Calculated properties

When the point defect V_Zr[0] in magnesium lead zirconium sulfide MgPbZr₂S₆ (space group Pm) (30-atom host supercell, chemical potentials taken from the elemental phases) is calculated with PET-MAD-S 1.6 (machine-learned potential), the formation energy is 5.07 eV.

When the point defect Y_Sc[0] (site 1 of 3) in yttrium scandium aluminum nitride YSc₃AlN₅ (space group Cm) (30-atom host supercell, chemical potentials taken from the elemental phases) is calculated with DFT-r2SCAN, the formation energy is 0.99 eV.